Computed values

W2V5Ti [I4/mmm], substitutional Ta on the Ti site (Ta_Ti), 1/4 substitution | r2SCAN+D3(BJ)-ATM | substitution energy: -0.09 eV
TaS2 [R-3m], Ga substituting for Ta, 1 in 8 | HSE06+D3(BJ) (remark: doubtful: it includes the strain energy of another functional's geometry) | substitution energy: 2.23 eV
BaFe2Si2 [I4/mmm], (101) surface, 3.8 Å film | DFT-HSE06 (remark: doubtful) | WF: 4.62 eV
cotunnite PbCl2 [Pnma], (001) surface, 19.9 Å film | DFT-HSE06 | average nearest-neighbor distance ⟨dNN⟩: 2.802 angstrom | geometric slab thickness excluding atomic radii: 18.83 angstrom | shortest nearest-neighbor distance: 2.628 angstrom
ZnCr4C2P [P-6m2], substitutional In on the Zn site (In_Zn), 1/4 substitution | DFT-r2SCAN (remark: doubtful: the cells may be in different spin or electronic states, so their differences needn't come from the stated change) | substitution energy: -1.87 eV
Zn3AuPt2 [P4/mmm], (110) surface plane, slab thickness = 4.0 Å | DFT-PBEsol | near-Fermi-level density of states (DOS, window half-width ≈ 0.2 eV): 0.435 states/eV per atom
AgNi2Co2Nb [Imm2] | DFT-HSE06 | calculated bandgap: 0.00 eV
In2Te3 [R-3c], (10-11) surface plane, slab thickness = 9.2 Å | WC | ionization potential: 5.34 eV
Pt2V3Nb3 [R32], (10-10) surface plane, slab thickness = 10.1 Å | DFT-r2SCAN | surface energy γ: 2.71 J/m^2
Co2NbMg, (110) slab, thickness ≈ 9 Å | DFT-HSE06 (remark: doubtful) | WF: 4.19 eV
Mo2TaSi6 [C222], neutral Si vacancy (V_Si) (next to 2 Mo, 5 Si and 3 Ta), cell size N_atoms = 36 | DFT-r2SCAN | near-Fermi-level density of states (DOS, window half-width ≈ 0.4 eV): 0.340 states/eV per atom
In8PAs6Sb [Cm], substitutional Ti on the In site (Ti_In) (site 8 of 8), 1/16 substitution | DFT-HSE06 | calculated width of the largest electronic gap close to EF: 0.373 eV | calculated HOMO-LUMO energy gap ΔEHL: 0.373 eV | net spin magnetization integrated over the cell: 1 μB | max. atomic spin moment ms: 0.890 μB
SiO2 [Ibam], V substituting for Si (site 2 of 2), 1 in 12 | SOGGA | calculated HOMO-LUMO energy gap ΔEHL: 0.127 eV
Sn2In3RhSc3 [P-62m], (10-10) surface plane, slab thickness = 19.0 Å | DFT-HSE06 | WF: 3.90 eV
Zr3MgN4 [I4/mmm], (100) surface plane, slab thickness = 11.3 Å | DFT-PBEsol | near-Fermi-level density of states (DOS, window half-width ≈ 0.2 eV): 0.264 states/eV per atom
Nb4AlC3 [P63/mmc], Cd substituting for Al, 16.7% Cd | r2SCAN+SOC | near-Fermi-level density of states (DOS, window half-width ≈ 0.4 eV): 0.267 states/eV per atom
AlMn [P4/mmm], (101) surface plane, slab thickness = 10.7 Å | HISS | near-Fermi-level density of states (DOS, window half-width ≈ 0.2 eV): 0.278 states/eV per atom | spin polarization near EF: -27.28 % | max. atomic spin moment ms: 4.071 μB
ReRbO4 [I41/a], (001) surface plane, slab thickness = 9.7 Å | GW (G₀W₀@r2SCAN) | calculated smallest valence-to-conduction band gap at the same k-point: 8.501 eV
Cd4Zn2S3Te3 [P3m1], In substituting for Cd (site 2 of 4), 1 in 12 | DFT-PBEsol (remark: doubtful: the moment doesn't fit the electron count, so bands are partly filled on this k-mesh) | net spin magnetization integrated over the cell: 0.778 μB | max. atomic spin moment ms: 0.161 μB
WN2 [P6422], (11-20) surface plane, slab thickness = 12.6 Å | DFT-r2SCAN | WF: 5.32 eV
Ti3InN [C2/m], (010) surface, 4.1 Å film | r2SCAN+SOC | near-Fermi-level density of states (DOS, window half-width ≈ 0.2 eV): 0.997 states/eV per atom
alpha-CoC4N6, substitutional Al on the Co site (Al_Co), 1/4 substitution | DFT-r2SCAN (remark: doubtful: it includes the strain energy of another functional's geometry) | substitution energy: -2.64 eV
Y4CoAg [C2/c] | MACE-MPA-0 (machine-learned potential) (remark: without LO-TO splitting) | maximum zone-center phonon frequency (no LO-TO splitting): 185 cm^-1
Cu2GeS3 [Fdd2], (010) surface plane, slab thickness = 11.2 Å | PET-OMAD-S (machine-learned potential) | surface energy γ: 0.42 J/m^2